DFT results

Within DFT (r2SCAN), V2IrC(11-20) surface in P6_3/mmc (4.2 Å film) is found to have a computed band gap of 0.00 eV.
Within r2SCAN0, Ti3MnO8 in Cm is found to have a computed band gap of 3.71 eV.
Within WC, the (100) surface of InAu5Sb2 in P21/m (9.7 Å film) is found to have a computed band gap of 0.00 eV.
Within HISS, BaSr2O3 in Immm is found to have a computed band gap of 4.58 eV.
Measurements on bulk AgGaTe2 (chalcopyrite, I-42d) find a band gap of 1.32 eV (300 K). AgGaTe2(100) surface in P2_1/c (7.6 Å film) was studied in HISS+SOC, where its computed band gap equals 2.29 eV.
LaPdGa in P-62m was studied in r2SCAN+rVV10+SOC, where its computed band gap equals 0.00 eV.
MgGeF4 in P1 was studied in hybrid DFT (HSE06), where its computed band gap equals 5.82 eV.
In the lab, bulk LaPt (Cmcm) shows a band gap of 0 eV (a metal, no gap). LaPt(110) surface in Fm-3m (8.4 Å film) was studied in sX-LDA, where its computed band gap equals 0.00 eV.
Within hybrid DFT (HSE06), ordered Mg0.5Zn0.5Te in Pm is found to have a computed band gap of 2.49 eV.
IrPt8 in I4/mmm was studied in v2-sregTM, where its computed band gap equals 0.00 eV.
CaY2As2 in P4/mbm was studied in HLE17, where its computed band gap equals 0.00 eV.
A (100) film of TiMo2Al2 (about 10 Å thick (on the ordered crystal's own axes)) was studied in optB88-vdW, where its computed band gap equals 0.00 eV.
Within hybrid DFT (HSE06), Tl2PbI4 in C2/m is found to have a computed band gap of 2.70 eV.
Within hybrid DFT (HSE06), a (110) film of TiVO4 (about 14 Å thick ({112} on the underlying tetragonal axes), with S for the outermost O) is found to have a computed band gap of 0.00 eV.
ordered Cd0.75Hg0.25O(010) surface in Pmn2_1 (12.7 Å film) was studied in HISS, where its computed band gap equals 1.60 eV.
cabriite (Pd2CuSn) was studied in HSEsol+SOC, where its computed band gap equals 0.00 eV.
Ta5W4Cu(110) surface in P4/mmm (4.5 Å film) was studied in r2SCAN+SOC, where its computed band gap equals 0.00 eV.
Within hybrid DFT (HSE06), PdNiAu6(100) surface in I4/mmm (6.0 Å film) is found to have a computed band gap of 0.00 eV.
BaNiGa2 in P2_1/m was studied in DFT (r2SCAN), where its computed band gap equals 0.00 eV.
Within PBEsol+SOC, a (001) film of DyTiGe (about 8 Å thick, with Sc for the outermost Dy) is found to have a computed band gap of 0.00 eV.
Rb2Cu2ZrS4(010) surface in C2/m (7.6 Å film) was studied in hybrid DFT (HSE06), where its computed band gap equals 2.52 eV.
CdHg2Se2Te(110) surface in Cmc2_1 (6.6 Å film) was studied in SOGGA, where its computed band gap equals 1.24 eV.
RbCaBrI2 in P2_1/m was studied in GAM, where its computed band gap equals 3.69 eV.
Within vdW-DF-cx, SrTaIr2Al in I-4m2 is found to have a computed band gap of 0.00 eV.